With DFT-r2SCAN, we obtain for a regular Si atom (as a self-trapping site) near the interface of SiO2 on Si(001) (model 4) (site in the amorphous SiO2 film, 1.9 Å off interface 1, CN = 4 (O)) (remark: one site in one model; shallow levels aren't counted) a stable charge across the gap of Si of 0.00 e.